PET-MAD, on structures that it relaxed and DFT didn't predicts that the Co₂ThSi₂ (001) surface [I4/mmm] (remark: on the Th side of (001), nearest to Si) has a dissociation barrier of adsorbed N₂ (MLIP, on MLIP-relaxed structures) of 0.52 eV and an E_ads(dissociated N₂, adjacent fragments, MLIP//MLIP) of -2.33 eV.